Within DFT-PBEsol, Ca4Sr8Ba in I4/m, No. 87 is found to have a calculated E_gap of 0.0 eV.